At the r2SCAN meta-GGA level, Y₃Zr₂Sn₂Sb in #63 shows a crystallographic density Dx of 6.54 g/cm^3, an energy above the lowest-energy combination of other phases of 23 meV atom⁻¹, a cohesive energy per atom of 4.96 eV per atom and an electronic DOS g(EF) of 0.75 per eV per atom.

According to rev-vdW-DF2, a (202̄1) slab of InTe₂ in #164 (remark: perhaps lowered by a distortion) has a surface energy γ of 0.4 J m⁻².

At the optB86b-vdW level, BSCl in #164 shows a formation energy per atom of -0.7 eV per atom.

According to r2SCAN meta-GGA, Ga₂TaSbO₈ in #13 has a volume of 12 Å3/atom.

At the r2SCAN meta-GGA level, MnVO₃-I shows a η_OER of 0.64 V, a reaction Gibbs energy ΔG of the OH-to-O step of 1.52 eV and a free energy of adsorption ΔG_ads of OH of 0.13 eV.

According to r2SCAN meta-GGA, Zn₂Si₅O₁₂ in #5 has a volume of 13 Å3/atom.

At the r2SCAN+rVV10 level, Tl₄Y₇UCl₂₈ in #1 (remark: the magnetic order is undecided) shows a maximum local moment m_max of 2.66 Bohr magnetons, a volume magnetization μ0M of 0.03 T and an energy advantage of parallel spin alignment over the best alternative arrangement of 0.0 meV per magnetic atom.

At the r2SCAN meta-GGA level, Co₂NiSi in #216 shows a crystallographic density Dx of 7.89 g/cm^3, an energy above the lowest-energy combination of other phases of 95 meV atom⁻¹, a cohesive energy per atom of 4.92 eV per atom and an electronic DOS g(EF) of 0.43 per eV per atom.

According to r2SCAN meta-GGA, Zr₂O₃S in #4 has a volume of 14 Å3/atom.

According to r2SCAN meta-GGA, Hᵢ in Ta₂NbB₆ in #166 has a binding energy (BE) of one additional H atom of -0.67 eV, a relaxation volume Ω_rel of an interstitial hydrogen atom of 1.4 Å^3 and a ΔM_tot of the cell on adding one H atom of 0.00 Bohr magnetons.

At the r2SCAN+U level, ZnMnO₂ in #166 shows an elastic shear modulus of 66 GPa and a Young modulus of 176 GPa.

At the r2SCAN meta-GGA level, BaNiSi in #198 shows an elastic shear modulus of 32 GPa and a Young modulus of 84 GPa.

According to r2SCAN meta-GGA, Nb₁₅CrMn₁₆ in #225 (ISPIN = 1) has a crystallographic density Dx of 8.61 g/cm^3, a cohesive energy per atom of 4.66 eV per atom and an electronic DOS g(EF) of 0.456 per eV per atom.

According to r2SCAN meta-GGA, a (001) slab of ordered K₀.₅Li₀.₅C in #59 has a valence band maximum below the vacuum level of 3.3 eV.

According to HSE06, as a correction to r2SCAN+rVV10, a (010) slab of Cs₂Cu₂TiSnO₆ in #13 has a HSE06 ionisation potential (IP) of 2.91 eV and a hybrid-functional (HSE06) electron affinity at the most stable facet of 0.36 eV.

According to r2SCAN+rVV10, K₂Na₂Bi₂Si₂O₇(CO₃)₂ in #5 has a formation energy per atom of -2.1 eV per atom.

At the r2SCAN meta-GGA level, Gd2MgHfO6 in P21/m shows a bulk modulus K of 166 GPa.

At the r2SCAN meta-GGA level, a (113) slab of Zr₂GaSi₃ in #51 shows a surface energy γ of 1.6 J m⁻².

According to r2SCAN+rVV10, BaCdSiSe4 in Fdd2 has a formation energy per atom of -1.2 eV per atom.

According to r2SCAN meta-GGA, RuBO₃ in #167 has a total magnetic moment per atom of 0.0 μB per atom.

According to r2SCAN+rVV10, KLa₂AgTe₄ in #10 has a crystallographic density Dx of 5.41 g/cm^3, an energy above the lowest-energy combination of other phases of 33 meV atom⁻¹ and a cohesive energy per atom of 4.26 eV per atom.

At the r2SCAN meta-GGA level, a (001) slab of ZnAl₂Ge₃Te₃ in #12 shows a surface energy γ of 0.0 J m⁻².

According to r2SCAN+rVV10, TiGeSe3 in Fddd has a volume of 23 Å3/atom.

According to r2SCAN+rVV10, K₂La₅In₂Te₆ in #166 has a total magnetic moment per atom of 0.0 μB per atom.